Ir2 Rh1 W1 in Amm2, orthorhombic
functional: r2SCAN meta-GGA
plasma energy: 4.46 eV
Fermi velocity v_F (rms): 4.27 ×10⁵ m/s
λ × ρ_0: 11.4 ×10⁻¹⁶ Ω m²
lowest free-carrier plasma energy: 4.20 eV
max. plasma freq.: 4.61 eV
ρ × λ (best axis): 10.4 ×10⁻¹⁶ Ω m²

Co2 N2 Ra1 in I4/mcm, tetragonal
functional: HSE06 hybrid DFT
maximum absolute site-projected moment within Co spheres: 1.85 μB

La6 N1 P2 Te3 in C2/m, monoclinic
functional: r2SCAN+rVV10
lanthanum 5d density of states at the Fermi energy per eV per lanthanum atom: 0.73
lanthanum 4f density of states at the Fermi energy per eV per lanthanum atom: 0.096
phosphorus 3p density of states at the Fermi energy per eV per phosphorus atom: 0.067
nitrogen 2p density of states at the Fermi energy per eV per nitrogen atom: 0.051
tellurium 5s density of states at the Fermi energy per eV per tellurium atom: 0.003
tellurium 5p density of states at the Fermi energy per eV per tellurium atom: 0.088

Ag1 Ga3 in Pm3̄m, cubic
functional: r2SCAN meta-GGA
atomic volume: 17.7 A^3/atom

Cu1 Mn1 Pt14 in P4/mmm, tetragonal
functional: r2SCAN meta-GGA
Fermi-level density of states: 1.19 per eV per atom

Er1 Na2 O6 Pu1 in R3̄, rhombohedral
functional: HSE06 hybrid DFT
remark: 4f levels left out
calculated VBM–CBM gap: 3.24 eV

Ni4 Sn1 Zr1 in F4̄3m, cubic
functional: r2SCAN meta-GGA
zirconium 4d density of states at the Fermi energy per eV per zirconium atom: 0.62
nickel 3d density of states at the Fermi energy per eV per nickel atom: 0.75
tin 5s density of states at the Fermi energy per eV per tin atom: 0.032
tin 5p density of states at the Fermi energy per eV per tin atom: 0.69

Ba3 Pt2 Sn3 in Cmcm, orthorhombic
functional: r2SCAN meta-GGA
mean Bader atomic volume of barium: 29.3 Å³
mean Bader atomic volume of platinum: 30.4 Å³
mean Bader atomic volume of tin: 32.4 Å³

Au3 Hf2 Pd3 in R32, rhombohedral
functional: r2SCAN meta-GGA
absolute value of the nuclear quadrupole coupling constant of palladium: 121 MHz
highest Pd NQR frequency: 36.2 MHz

Ag1 Pu3 S8 Tl4 in R3̄m, rhombohedral
functional: r2SCAN+rVV10
atomic volume: 25.6 A^3/atom

Ag4 La5 Pt1 in P4/mmm, tetragonal
functional: r2SCAN meta-GGA
calculated band gap including spin-orbit coupling: 0.00 eV

Cu1 La1 Mg1 S3 in P2₁/m, monoclinic
functional: r2SCAN meta-GGA
effective mass of holes in the b direction: 0.61 m0
hole effective mass m_h* at 2° from [100]: 5.8 m0